Computed values

compound & case & functional & remark & transition level above valence band of β-Ga2O3 (+3/+2) [eV] \\
\hline
an O vacancy with added N near the interface of amorphous Al2O3 on β-Ga2O3(-201) & 1.1 Å into the amorphous Al2O3 from interface 1 & HSE & one site in one model; one charge is only metastable; the glass itself may hold the carrier; this method missed its lab check & 0.66 \\